[our DFT code (r2SCAN)] WS2 (dopant: Nb, doping density: 10^17.5/cm³, growth: 1025 °C at anion share 0.7) (remark: in holes, at the solubility limit): log10 of the doping limit per cm³ = 20.76
[VASP (PBEsol with hybrid band edges)] AlSb doped to 10^19.3 cm⁻³ with zinc, grown at 600 °C in 10^−1 bar of hydrogen with the anion chemical potential a fraction 0.9 of the way from the anion-poor to the anion-rich limit, and subsequently annealed at 400 °C (remark: in holes, at the solubility limit): log10 of the doping limit per cm³ = 19.54